Calculated properties

At the GGA-PBE level, a two-dimensional crystal of Ca1 O4 Sn3 (+2% biaxial strain in its plane) shows a nearest-neighbor distance averaged over all atoms of 2.200 Å, a thickness d from the bottommost to the topmost atom of 2.187 Å, a distance from oxygen to the closest atom in its first coordination shell of 2.129 Å and a longest O–X distance (X = first-shell neighbor) of 2.361 Å.